Q: What does HSE06-D3(BJ)//r²SCAN+rVV10 with a CCSD(T) cluster correction give for the etch step (*O)3Si(OH) + HF(g) → (*O)3SiF + H2O(g) (HF replacing OH) on a-SiO2 (1.4 free OH nm⁻²) (initial coordination shell of the reacting Si: 4 O at 1.62, 1.63, 1.65 and 1.66 Å, scissile bond 1.62 Å, supercell area 1.45 nm²) (remark: r2SCAN+rVV10 missed its lab check on barriers; one patch of a glass that a learned potential made; one site of one small amorphous model; the surface is metastable, as it has a lower form)?
A: The E_act (adsorbed reactants → TS) is 1.15 eV, the E(TS) − E(separated reactants) is 0.76 eV and the reverse barrier from the adsorbed products is 1.18 eV.

Task: estimate the HSE06-D3(BJ)//r²SCAN+rVV10 result for the etch step (*Si)SiCl3 → *SiCl + SiCl2(g) (SiCl2 leaving; once the site has reacted with 2 Cl2) on Si(100)-(2×1), with one Cl on each dimer atom (1.18 nm² cell) (remark: r2SCAN+rVV10 missed its lab check on barriers; includes the strain of a crowded layer).
Answer: forward activation energy 0.90 eV, reverse barrier from the adsorbed products 0.28 eV and highest overall barrier between any state and a later state, with the desorption step counted 0.94 eV

Task: estimate the ωB97M-V//r²SCAN+rVV10 result for the reaction O-H* + SiMe3Cl → O-SiMe3* + HCl (first ligand exchange) on OH-terminated α-Al2O3(0001) with a bridging-OH coverage of 15.3 per nm² (slab model with a 1.37 nm² lateral cell) (remark: r2SCAN+rVV10 missed its lab check on barriers; a lower path may exist).
Answer: barrier height referenced to the adsorbed state 1.77 eV, apparent activation energy (TS relative to the separated reactants) 1.22 eV and energetic span δE, max(E_j − E_i) with state j after state i, desorption included 1.77 eV

Q: What does HSE06-D3(BJ)//r²SCAN+rVV10 with a ωB97M-V cluster correction give for the etch step (*N)2(*NH)SiF + PF5(g) → (*N)2SiF2···*NH(PF4) (PF5 adding across the Si-N back bond (to *NH)) on β-Si3N4(0001) (NH2: 6.0 nm⁻², NH: 6.0 nm⁻²) (simulation box with 1.50 nm² in-plane area) (remark: r2SCAN+rVV10 missed its lab check on barriers; a higher saddle may lie on the way; other bonds change too; the saddle covers only a later part of the step)?
A: The E_act (adsorbed reactants → TS) is 4.43 eV, the E(TS) − E(separated reactants) is 3.95 eV and the overall activation energy (maximum energy increase from any state to any subsequent state) is 4.43 eV.

Task: estimate the optB88-vdW//r²SCAN+rVV10 result for the reaction MoO2Cl2 → MoO2Cl* + Cl* at a full inhibitor layer of pyridine (bound by pyridine → C5H4N* + ½ H2; 4.7 per nm²) on clean Cu(111) (1.48 nm² of surface per supercell) (remark: not checked against measurements; the adsorbed precursor is ionized, so this holds only at about one per cell; the inhibitors move aside, over an unknown barrier).
Answer: surface reaction barrier starting from the adsorbed state 1.86 eV

Q: What does rev-vdW-DF2//r²SCAN+rVV10 give for the reaction BH3(g) → BH2* + H* (dissociative adsorption) at two neighbouring rebonded atoms at a step's foot (bare Ge and bare Ge) on otherwise H-covered Si(001)-2×1 with rebonded SB steps (4.73 nm² cell) (remark: r2SCAN+rVV10 missed its lab check on barriers; a higher saddle may lie on the way; the saddle covers only a later part of the step)?
A: The activation energy from the start of the reaction path is 0.06 eV, the apparent activation energy (TS relative to the separated reactants) is -1.33 eV and the reverse barrier is 0.46 eV.

Q: What does optB88-vdW//r²SCAN+rVV10 give for the reaction Mo(cht)(CO)3 → C10H7MoO3* + H* (by C-H scission; Mo(cht)(CO)3 = tricarbonyl(cycloheptatriene)molybdenum) on clean Ru(0001) (1.01 nm² of surface per supercell) (remark: r2SCAN+rVV10 missed its lab check on barriers; the adsorbed molecule has a nearly broken bond)?
A: The surface reaction barrier starting from the adsorbed state is 0.98 eV.